HSE06 on r2SCAN geometries gives a Ga atom (bonded to 4 O; 3.59 Å from the defect) at an O vacancy holding one H (charge -1; as H on metal; the missing O was bonded to 3 Ga and 1 Zn; nearest metals Ga at 1.6 Å, Ga at 1.7 Å, Ga at 2.3 Å, Zn at 2.6 Å and Ga at 3.4 Å) in a-GaZnO (Ga:Zn = 5:1) (remark: such values missed their lab check; a learned potential made the glass; metals trap two of the electrons) a gallium-71 quadrupolar coupling C_Q of 32.0 MHz.

r2SCAN meta-GGA gives a Ga atom (neighbours O at 1.85, 1.87 and 1.88 Å; H at 1.60 Å; nearest metal Ga at 3.06 Å; 1.6 Å from the defect) at an O vacancy holding one H (charge +1; as H on metal; the missing O was bonded to 1 In and 2 Ga; nearest metals Ga at 1.8 Å, Ga at 1.9 Å, In at 2.1 Å, Ga at 3.0 Å and Ga at 3.3 Å) in a-InGaO (In:Ga = 1:2) (remark: such values missed their lab check; a learned potential made the glass) a gallium-71 quadrupolar coupling C_Q of 16.2 MHz and an electric field gradient asymmetry parameter of 0.55.